Computed values

We ran HSE06 on Y3Sb5O12 (I-43m) and found that its calculated band gap is 4.24 eV.